Formula  Symmetry  System  Theory  Remark  Net magnetic moment [μB/atom]
AgTlVF₆  F4̄3m  (111) plane strained biaxially by -1.5%  DFT-PBEsol  -  0.11
Fe₂Pd₃Pt₂Ni  Amm2  uniaxial [010] strain of -1.5%  DFT-PBEsol  -  0.96
RuNi₆Cu  P4/mmm  -  vdW-DF-cx  -  0.13
TiFeSb  P63mc  -  SCAN+rVV10  doubtful  0.41